amorphous In-Ga-Zn oxide (In:Ga:Zn = 10:1:1), O atom (bonded to 4 In; 2.46 Å from the defect) at an O vacancy holding one H (charge +1; as H on metal; the missing O was bonded to 3 In and 1 Zn; nearest metals In at 2.2 Å, In at 2.3 Å, Zn at 2.7 Å, In at 2.7 Å and Zn at 3.6 Å) by LAK on r²SCAN geometries (remark: such values missed their lab check; a learned potential made the glass; the sign means little, as η is near 1) => electric quadrupole coupling constant C_Q of the O-17 nucleus -2.69 MHz
amorphous Ga-Zn oxide (Ga:Zn = 2:1), O atom (bonded to 2 Ga and 1 Zn; 3.97 Å from the defect) at an O vacancy (charge +2; the missing O was bonded to 2 Ga and 2 Zn; nearest metals Ga at 2.1 Å, Ga at 2.3 Å, Zn at 2.4 Å, Zn at 2.7 Å and Ga at 3.6 Å) by HSE06 on r²SCAN geometries (remark: such values missed their lab check; a learned potential made the glass) => electric quadrupole coupling constant C_Q of the O-17 nucleus 4.73 MHz
a-GaZnO (Ga:Zn = 1:1), O atom (bonded to 2 Ga and 1 Zn; 3.70 Å from the defect) at an O vacancy holding one H (charge -1; as H on metal; the missing O was bonded to 2 Ga and 1 Zn; nearest metals Ga at 1.7 Å, Ga at 2.0 Å, Zn at 2.2 Å, Ga at 3.6 Å and Ga at 3.6 Å) by LAK on r²SCAN geometries (remark: such values missed their lab check; a learned potential made the glass; metals trap two of the electrons) => electric quadrupole coupling constant C_Q of the O-17 nucleus 5.38 MHz
a-InGaO (In:Ga = 1:2), O atom (bonded to 2 In and 1 Ga at 1.84 to 2.16 Å), defect-free, quenched sample 7 by LAK on r²SCAN geometries (remark: such values missed their lab check; a learned potential made the glass) => electric quadrupole coupling constant C_Q of the O-17 nucleus 5.35 MHz
amorphous In-Ga-Zn oxide (In:Ga:Zn = 2:3:1), O atom (bonded to 2 Ga and 1 Zn at 1.82 to 2.02 Å), defect-free, quenched sample 7 by LAK on r²SCAN geometries (remark: such values missed their lab check; a learned potential made the glass) => electric quadrupole coupling constant C_Q of the O-17 nucleus 5.59 MHz
melt-quenched amorphous InGaZnO4 (quench rate 3 K/ps), O atom (bonded to 1 In, 1 Ga and 1 Zn at 1.84 to 2.20 Å) (the higher in coupling of 2 such), defect-free, quenched sample 6 by LAK on r²SCAN geometries (remark: such values missed their lab check; a learned potential made the glass) => electric quadrupole coupling constant C_Q of the O-17 nucleus 4.89 MHz
amorphous In-Ga-Zn oxide (In:Ga:Zn = 1:4:1), O atom (bonded to 1 In and 2 Ga; 3.73 Å from the defect) at interstitial H (charge -1; as a hydroxyl; nearest metals Ga at 2.4 Å, In at 2.4 Å, Ga at 2.5 Å, Zn at 2.6 Å and Ga at 2.7 Å) by HSE06 on r²SCAN geometries (remark: such values missed their lab check; a learned potential made the glass; metals trap two of the electrons, and in HSE06 such forms are almost never as stable as charge +1) => electric quadrupole coupling constant C_Q of the O-17 nucleus 6.19 MHz
a-InGaO (In:Ga = 1:5), O atom (bonded to 3 Ga at 1.86 to 1.96 Å) (the higher in coupling of 2 such), defect-free, quenched sample 7 by r²SCAN with semicore states (remark: such values missed their lab check; a learned potential made the glass) => electric quadrupole coupling constant C_Q of the O-17 nucleus 6.32 MHz
a-InZnO (In:Zn = 2:1), O atom (bonded to 4 In; 3.45 Å from the defect) at interstitial H (charge -1; as a hydroxyl; nearest metals Zn at 2.5 Å, In at 2.6 Å, In at 2.6 Å, Zn at 2.7 Å and In at 2.9 Å) by HSE06 on r²SCAN geometries (remark: such values missed their lab check; a learned potential made the glass; it may ionize in a larger cell; metals trap two of the electrons, and in HSE06 such forms are almost never as stable as charge +1; includes a lasting rearrangement of the glass; the sign means little, as η is near 1) => electric quadrupole coupling constant C_Q of the O-17 nucleus -1.53 MHz
a-InGaO (In:Ga = 2:1), O atom (bonded to 2 In and 1 Ga; 3.47 Å from the defect) at interstitial H (charge -1; as a hydroxyl; nearest metals In at 2.1 Å, In at 2.4 Å, In at 2.4 Å, In at 2.7 Å and In at 2.8 Å) by LAK on r²SCAN geometries (remark: such values missed their lab check; a learned potential made the glass; the structure isn't a minimum in HSE06; it may ionize in a larger cell; metals trap two of the electrons, and in HSE06 such forms are almost never as stable as charge +1) => electric quadrupole coupling constant C_Q of the O-17 nucleus 4.49 MHz
a-InZnO (In:Zn = 1:5), O atom (bonded to 2 In and 2 Zn; 3.15 Å from the defect) at an O vacancy (charge 0; the missing O was bonded to 4 Zn; nearest metals Zn at 1.6 Å, Zn at 1.8 Å, Zn at 1.8 Å, Zn at 2.2 Å and Zn at 2.7 Å) by r2SCAN (remark: such values missed their lab check; a learned potential made the glass; it may ionize in a larger cell) => electric quadrupole coupling constant C_Q of the O-17 nucleus -2.77 MHz, EFG tensor asymmetry 0.34
amorphous In-Ga oxide (In:Ga = 3:1), O atom (bonded to 2 In and 2 Ga at 1.88 to 2.38 Å), defect-free, quenched sample 5 by r²SCAN with semicore states (remark: such values missed their lab check; a learned potential made the glass) => electric quadrupole coupling constant C_Q of the O-17 nucleus 2.87 MHz